r2SCAN+rVV10 predicts that a wurtz-stannite SnCdLi2S4(010) slab has a surface energy σ of 0.3 J/m2.

r²SCAN predicts that a B2 MnV(211) slab has a surface energy σ of 2.5 J/m2.

r2SCAN+rVV10 predicts that a cubic CdHg3Te4(100) slab (P-43m, no. 215) has a surface energy σ of 0.2 J/m2.

r²SCAN predicts that an orthorhombic SnIn5(111) slab (Cmmm, no. 65) (remark: perhaps lowered by a distortion) has a surface energy σ of 0.3 J/m2.

r²SCAN predicts that an orthorhombic Au2Pt2Mg7(100) slab (Imm2, no. 44) has a surface energy σ of 1.1 J/m2.

r²SCAN gives the (10-12) surface of Lu3Ni8Al (P63/mmc) (no spin) a surface energy σ of 2.0 J/m2.

r²SCAN gives a fluorite-type cobalt disilicide(331) slab (spin-restricted) a surface energy σ of 1.9 J/m2.

r2SCAN+rVV10 predicts that the (001) surface of La4SnTe3 (I4/mmm) has a surface energy σ of 0.7 J/m2.

r²SCAN gives a calcite-type scandium orthoborate(01-12) slab (R-3c, no. 167) a surface energy σ of 1.1 J/m2.

r²SCAN gives an alpha-distrontium divanadate(100) slab a surface energy σ of 0.5 J/m2.

r²SCAN gives an orthorhombic Mn11Sb8(001) slab (Pnma, no. 62) a surface energy σ of 0.5 J/m2.

r²SCAN predicts that the (112) surface of Ti3Cu4 (I4/mmm) has a surface energy σ of 2.0 J/m2.

r2SCAN+rVV10 gives a tetragonal BeCd4Te5(210) slab (I-4, no. 82) a surface energy σ of 0.4 J/m2.

r²SCAN predicts that a monoclinic Sn11PtBa4O16(100) slab (Pm, no. 6) (remark: may be polar) has a surface energy σ of 0.4 J/m2.

r²SCAN predicts that an orthorhombic Fe2LuBC(111) slab (Cmcm, no. 63) has a surface energy σ of 2.4 J/m2.

r²SCAN predicts that the (001) face of tetragonal gadolinium oxytelluride (Gd2O2Te) (I4/mmm, no. 139) has a surface energy σ of 0.7 J/m2.

r²SCAN predicts that an orthorhombic NiTaB(150) slab (Cmcm, no. 63) (spin-restricted) has a surface energy σ of 3.1 J/m2.

r2SCAN+rVV10 gives a trigonal Zn2EuSb2(10-12) slab (P-3m1, no. 164) a surface energy σ of 0.6 J/m2.

r²SCAN gives a tetragonal NdPr2Si2(301) slab (P4/mbm, no. 127) a surface energy σ of 1.1 J/m2.

r²SCAN gives a tetragonal Cu3Ti2(100) slab (P4/nmm, no. 129) a surface energy σ of 2.2 J/m2.

r²SCAN gives the (100) face of tetragonal pentaniobium trisilicide (Nb5Si3) (I4/mcm, no. 140) a surface energy σ of 2.7 J/m2.

r2SCAN+rVV10 gives the (100) surface of SiTeS (P21/c) a surface energy σ of 0.1 J/m2.

r²SCAN gives a tetragonal MgLa2Si2(221) slab (P4/mbm, no. 127) a surface energy σ of 1.1 J/m2.

r²SCAN predicts that the (114) surface of Lu3Ge4 (Cmcm) has a surface energy σ of 1.1 J/m2.